Simulation summary

SiO2 on the (0001) and (000-1) surfaces of 4H-SiC, Si atom (bonded to 3 C at 1.75 to 1.80 Å; 3.6 Å from the defect's centre; 1.2 Å into the 4H-SiC from the interface at the Si face (0001) of 4H-SiC) at a C dangling bond (backed by three Si, a C adatom over a second-layer C) with N in place of the C (charge 0; 0.3 Å into the amorphous SiO2 from the interface at the Si face (0001) of 4H-SiC) in a stack | r2SCAN ΔSCF on HSE06 geometries (remark: atoms' shifts narrowly missed their lab check; one small model of the interface; atoms move off their sites; the frozen core made Si's shifts 12% too large in test molecules) | Si 2p BE shift vs. the same atom without the defect: 0.41 eV
amorphous SiO2 on amorphous InGaZnO4 (model 2), Si atom (bonded to 3 O at 1.59 to 1.60 Å and 1 F at 1.61 Å; bonded to the added F; 3.4 Å into the amorphous SiO2 from the interface) at an O vacancy with added 2 F (charge 0; 1.8 Å into the amorphous SiO2 from the interface) in a stack | HSE06 ΔSCF (remark: atoms' shifts narrowly missed their lab check; one small model of the interface; the frozen core made Si's shifts 12% too large in test molecules) | Si 2p BE shift vs. the same atom without the defect: 1.12 eV
HfO2/SiO2 bilayer on (001) silicon, Si atom (bonded to 1 O at 1.68 Å and 3 Si at 2.39 to 2.49 Å; 1.3 Å from the defect's centre; 0.3 Å into the Si from the Si/SiO2 interface at the channel's upper face) at an O vacancy (charge 0; 0.1 Å into the amorphous SiO2 from the Si/SiO2 interface at the channel's upper face) in a stack | PBEsol ΔSCF on HSE06 geometries (remark: atoms' shifts narrowly missed their lab check; one small model of the interface; the frozen core made Si's shifts 12% too large in test molecules) | Si 2p BE shift vs. the same atom without the defect: -0.60 eV | Si 2p binding-energy shift excluding final-state screening, vs. the same atom with no defect: -0.20 eV | final-state relaxation contribution to the Si 2p BE shift vs. the same atom with no defect: -0.40 eV
amorphous ZrO2/amorphous SiO2 heterostructure, Si atom (bonded to 1 H at 1.44 Å and 3 O at 1.60 to 1.64 Å; bonded to the added H; 3.0 Å into the amorphous SiO2 from the interface) at interstitial H (charge -1; 2.5 Å into the amorphous SiO2 from the interface) in a stack | PBEsol ΔSCF on HSE06 geometries (remark: atoms' shifts narrowly missed their lab check; one small model of the interface; the frozen core made Si's shifts 12% too large in test molecules; not converged with the cell's size) | ΔE_B(Si 2p) referenced to the average line position inside the a-SiO2 layer without the defect: -1.00 eV | Si 2p ΔBE (initial-state part, ref. mean BE inside a-SiO2 without the defect): -0.83 eV
amorphous Al2O3 on amorphous SiO2, Si atom (bonded to 4 O at 1.58 to 1.81 Å; 2.4 Å from the defect's centre; 4.5 Å into the amorphous SiO2 from the interface) at an O vacancy (charge +2; 2.9 Å into the amorphous SiO2 from the interface) in a stack | PBEsol ΔSCF on HSE06 geometries (remark: atoms' shifts narrowly missed their lab check; one small model of the interface; a final state kept from drawing electrons into an empty level; the frozen core made Si's shifts 12% too large in test molecules) | ΔE_B(Si 2p) referenced to the average line position inside the a-SiO2 layer without the defect: 2.47 eV | Si 2p ΔBE (initial-state part, ref. mean BE inside a-SiO2 without the defect): 2.58 eV | final-state contribution to the Si 2p core-level shift relative to the mean line inside defect-free amorphous SiO2: -0.11 eV
HfO2/SiO2 on s-Si0.75Ge0.25(001) (pseudomorphic to Si), Si atom (bonded to 1 F at 1.68 Å, 1 O at 1.69 Å, 2 Si at 2.47 to 2.61 Å and 1 Ge at 2.47 Å; bonded to the added F; 0.1 Å into the amorphous SiO2 from the Si0.75Ge0.25/SiO2 interface at the channel's upper face) at an O vacancy with added F (charge -1; 0.6 Å into the amorphous SiO2 from the Si0.75Ge0.25/SiO2 interface at the channel's upper face) in a stack | HSE06 ΔSCF (remark: atoms' shifts narrowly missed their lab check; one small model of the interface; the alloy is an ordered stand-in; the frozen core made Si's shifts 12% too large in test molecules; includes this model's interface dipole) | shift in the silicon 2p core-electron binding energy from its mean inside the pristine Si0.75Ge0.25: 1.34 eV
HfO2/Si(001), Si atom (bonded to 1 B at 2.04 Å and 3 Si at 2.35 to 2.37 Å; bonded to the added B; 1.8 Å into the Si from the interface) at a Si dangling bond (backed by two Si and one O) with B in place of the Si (charge 0; 1.1 Å into the Si from the interface) in a stack | HSE06 ΔSCF (remark: atoms' shifts narrowly missed their lab check; one small model of the interface; the frozen core made Si's shifts 12% too large in test molecules) | Si 2p BE shift vs. the same atom without the defect: -0.03 eV
SiO2/Si(001), Si atom (bonded to 1 Br at 2.22 Å and 3 Si at 2.32 to 2.40 Å; bonded to the added Br; 0.9 Å into the Si from the interface) at a Si dangling bond (backed by three Si, a model of the Pb1 centre) with added Br (charge 0; at the interface) in a stack | r2SCAN ΔSCF on HSE06 geometries (remark: atoms' shifts narrowly missed their lab check; one small model of the interface; the frozen core made Si's shifts 12% too large in test molecules) | Si 2p BE shift vs. the same atom without the defect: 0.57 eV
Hf0.5Zr0.5O2/SiO2 on Si(001), Si atom (bonded to 4 O at 1.59 to 1.77 Å; 2.9 Å from the defect's centre; 1.5 Å into the amorphous SiO2 from the Si/SiO2 interface at the channel's lower face) at an O vacancy (charge +2; 2.3 Å into the amorphous SiO2 from the SiO2/Hf0.5Zr0.5O2 interface nearest the channel's lower face) in a stack | PBEsol ΔSCF on HSE06 geometries (remark: atoms' shifts narrowly missed their lab check; one small model of the interface; includes a wider rearrangement of the stack; atoms move off their sites; the frozen core made Si's shifts 12% too large in test molecules; includes this model's interface dipole) | Si 2p core-level binding-energy shift ΔE_B from the average peak position inside the pristine silicon: 4.01 eV | initial-state component of the Si 2p binding-energy shift, referenced to the average peak position inside the pristine silicon: 2.31 eV | final-state relaxation part of the Si 2p chemical shift vs. the average line inside defect-free silicon: 1.70 eV
Si3N4/Si(001), Si atom (bonded to 4 N at 1.72 to 1.78 Å; 2.7 Å from the defect's centre; 3.8 Å into the amorphous Si3N4 from the interface) at an N vacancy (charge +1; 1.6 Å into the amorphous Si3N4 from the interface) in a stack | PBEsol ΔSCF on HSE06 geometries (remark: atoms' shifts narrowly missed their lab check; one small model of the interface; the frozen core made Si's shifts 12% too large in test molecules) | Si 2p BE shift vs. the same atom without the defect: 0.49 eV | Si 2p binding-energy shift excluding final-state screening, vs. the same atom with no defect: 0.55 eV | final-state relaxation contribution to the Si 2p BE shift vs. the same atom with no defect: -0.06 eV
cubic O3Y2 (Ia-3, #206), substitutional F on the O site next to substitutional Si on the Y site, charge +2, on the Y site with 6 O at 2.25 to 2.33 Å, atom: Si with 4 O at 1.68 to 1.69 Å, part of the defect | HSE06 ΔSCF on r2SCAN geometries (remark: such values missed their lab check; the frozen core may make Si's shifts 10 to 20% too large) | Si 2p binding energy minus that of silicon substituting for yttrium in charge state +1: 0.24 eV
amorphous HfO2 on amorphous SiO2, Si atom (bonded to 4 O at 1.59 to 1.72 Å; 3.8 Å from the defect's centre; 1.7 Å into the amorphous SiO2 from the interface) at an O vacancy with added H (charge +3; 0.9 Å into the amorphous HfO2 from the interface) in a stack | HSE06 ΔSCF (remark: atoms' shifts narrowly missed their lab check; one small model of the interface; includes a wider rearrangement of the stack; atoms move off their sites; the passivant doesn't stay bonded at the defect; the frozen core made Si's shifts 12% too large in test molecules) | Si 2p BE shift vs. the same atom without the defect: 1.77 eV
SiO2/Si3N4 interface, Si atom (bonded to 3 N at 1.75 to 1.79 Å and 1 Si at 2.43 Å; 1.5 Å from the defect's centre; 0.5 Å into the amorphous Si3N4 from the interface) at an O vacancy (charge 0; 0.3 Å into the amorphous Si3N4 from the interface) in a stack | HSE06 ΔSCF (remark: atoms' shifts narrowly missed their lab check; one small model of the interface; the frozen core made Si's shifts 12% too large in test molecules) | Si 2p BE shift vs. the same atom without the defect: -0.57 eV
Al2O3/Si(001), Si atom (bonded to 1 O at 1.63 Å and 3 Si at 2.35 to 2.43 Å; 3.5 Å from the defect's centre; 0.7 Å into the Si from the interface) at an O vacancy with added 2 H (charge +2; 1.0 Å into the amorphous Al2O3 from the interface) in a stack | r2SCAN ΔSCF on HSE06 geometries (remark: atoms' shifts narrowly missed their lab check; one small model of the interface; includes a wider rearrangement of the stack; the passivant doesn't stay bonded at the defect; the frozen core made Si's shifts 12% too large in test molecules) | Si 2p BE shift vs. the same atom without the defect: -1.53 eV
Si4O5N2/Si(001), Si atom (bonded to 1 N at 1.80 Å and 3 Si at 2.29 to 2.45 Å; 1.0 Å from the defect's centre; 1.3 Å into the amorphous Si4O5N2 from the interface) at an N vacancy (charge -1; 1.6 Å into the amorphous Si4O5N2 from the interface) in a stack | PBEsol ΔSCF on HSE06 geometries (remark: atoms' shifts narrowly missed their lab check; one small model of the interface; the frozen core made Si's shifts 12% too large in test molecules; not converged with the cell's size) | Si 2p BE shift vs. the same atom without the defect: -1.97 eV | Si 2p binding-energy shift excluding final-state screening, vs. the same atom with no defect: -1.49 eV
SiO2 on Si0.75Ge0.25(001) biaxially strained to the Si lattice constant, Si atom (bonded to 3 O at 1.61 to 1.65 Å and 1 Si at 2.52 Å; 1.3 Å from the defect's centre; 5.6 Å into the amorphous SiO2 from the other interface) at an O vacancy (charge 0; 5.6 Å into the amorphous SiO2 from the interface) in a stack | HSE06 ΔSCF (remark: atoms' shifts narrowly missed their lab check; one small model of the interface; the alloy is an ordered stand-in; the frozen core made Si's shifts 12% too large in test molecules; includes this model's interface dipole) | shift in the silicon 2p core-electron binding energy from its mean inside the pristine Si0.75Ge0.25: 3.71 eV
Ru(0001)/a-SiO2/Ru(0001) MIM structure with 1.1 added oxygen atoms per nm², added Si atom (bonded to 9 Ru at 2.48 to 2.82 Å; in the electrode's outer plane) at Si on Ru's site (in the electrode's outer plane) in a stack | LAK ΔSCF on r2SCAN geometries (remark: atoms' shifts narrowly missed their lab check; one small model of the interface; the shift's zero is unsure by a few tenths of an eV; the frozen core made Si's shifts 12% too large in test molecules) | ΔBE(Si 2p) vs. the defect-free a-SiO2 average at 3–5.5 Å from the metal: -4.23 eV
zinc-blende GaP (F-43m), Si on Ga's site next to Te on P's site, charge 0, atom: Si with 3 P at 2.29 Å and 3 Ga at 2.91 to 2.92 Å, part of the defect | PBEsol ΔSCF on r2SCAN geometries (remark: such values missed their lab check; one k-point can split like atoms by about 0.3 eV; the frozen core may make Si's shifts 10 to 20% too large) | Si 2p binding energy minus that of silicon substituting for gallium in charge state +1: -1.61 eV
4H-CSi, substitutional Be on the Si site next to substitutional Cl on the C site, 4H polytype, charge -1, on the Si site with 4 C at 1.88 to 1.89 Å and the C site with 4 Si at 1.88 to 1.90 Å, atom: Si with 3 C at 1.85 Å and 3 Si at 2.47 to 2.49 Å, 2.6 Å from the defect | PBEsol ΔSCF on r2SCAN geometries (remark: such values missed their lab check; the frozen core may make Si's shifts 10 to 20% too large) | Si 2p core-level shift relative to the same site in the perfect crystal: -1.30 eV | Si 2p core-level binding energy shift relative to the average over Si sites in the perfect crystal: -1.32 eV
m-O2Zr, substitutional Nb on the Zr site next to substitutional Si on the Zr site, charge +1, atom: Si with 4 O at 1.64 to 1.71 Å, part of the defect | HSE06 ΔSCF on r2SCAN geometries (remark: such values missed their lab check; the frozen core may make Si's shifts 10 to 20% too large) | Si 2p binding energy minus that of silicon substituting for zirconium in charge state 0: 0.01 eV
monoclinic HfO2 (P21/c), Si on Hf's site next to Ti on Hf's site, charge 0, atom: Si with 4 O at 1.65 to 1.72 Å, part of the defect | HSE06 ΔSCF on r2SCAN geometries (remark: such values missed their lab check; the frozen core may make Si's shifts 10 to 20% too large) | Si 2p binding energy minus that of silicon substituting for hafnium in charge state 0: -0.09 eV
c-Si, substitutional S next to a Ni interstitial defect, charge 0, atom: Si with 1 Ni at 2.29 Å, 3 Si at 2.35 to 2.40 Å and 1 S at 2.37 Å, 2.3 Å from the defect | PBEsol ΔSCF on r2SCAN geometries (remark: such values missed their lab check; one k-point can split like atoms by about 0.3 eV; the frozen core may make Si's shifts 10 to 20% too large) | Si 2p XPS chemical shift relative to the defect-free host: 0.54 eV